{"compound": "Be4Sn4P6BiSb", "space_group": "P1", "method": "r²SCAN", "volume [Å³ per atom]": 22}
{"compound": "EuPt2Si2", "space_group": "C2/m, No. 12", "method": "r²SCAN", "density of states within about 0.4 eV of the Fermi level [states/eV per atom]": 1.140, "largest spin moment on one atom [μB]": 6.760}